## Rh2WO6(001) (space group P4_2/mnm), slab thickness = 9.0 Å
PBEsol results
density of states within about 0.2 eV of the Fermi energy: 0.577 states/eV per atom

## In2Ga4Te5Se (space group Cm), sheet, 1 layer
r²SCAN+D3(BJ) results
remark: doubtful
electron affinity χ: 3.50 eV

## In2Ga2BAs5(010) (space group Cm), slab thickness = 7.9 Å
r²SCAN+SOC results
remark: doubtful: it includes the strain energy of another functional's geometry
surface energy: 0.51 J m⁻²

## NbAl2W12 (space group I4/m)
OFR2 results
density of states within about 0.4 eV of the Fermi energy: 0.525 states/eV per atom

## HfRh6Ge3P (space group P-6m2), neutral antisite hafnium on the germanium sublattice (HfGe), vs. pure elements, 33 atoms/cell
PBEsol results
energy of formation: 0.84 eV

## YNi2Cu(11-20) (space group R-3m), slab thickness = 6.1 Å
r2SCAN results
density of states within about 0.2 eV of the Fermi energy: 0.734 states/eV per atom

## CoPt5 (space group P-62m)
PBEsol results
magnetic moment: 0.67 μB/atom

## ordered Mg1.5Zn1.5La (space group R3m), neutral zinc vacancy (VZn) (site 1 of 3), 32 atoms per supercell
HSEsol results
density of states within about 0.4 eV of the Fermi energy: 0.375 states/eV per atom

## ScAg2Zn(110) (space group P4mm), slab thickness = 11.7 Å
HSE06 results
remark: doubtful: it includes the strain energy of another functional's geometry
surface energy: 0.99 J m⁻²

## PbSnSSe(11-20) (space group R3m), slab thickness = 8.4 Å
MS1 results
remark: doubtful: the cells may differ in a second way, such as a distortion that only some of them made, so their differences needn't come from the stated change
theoretical minimum direct energy gap: 1.209 eV

## magnesium boron nitride (Mg₃BN₃) (space group P4/mmm, tetragonal), Cu at the B position, substitution level 1/8
HSE06 results
theoretical largest gap near EF: 1.849 eV
theoretical ε(lowest unoccupied) − ε(highest occupied): 0.000 eV
total spin moment ms of the cell: 2 μB
largest single-site spin moment (m_max): 0.251 μB

## In6N5As (space group Cm), neutral antisite arsenic on the nitrogen sublattice (AsN) (site 2 of 3), vs. pure elements, 36 atoms/cell
MACE-MPA-0 (machine-learned potential) results
energy of formation: 0.45 eV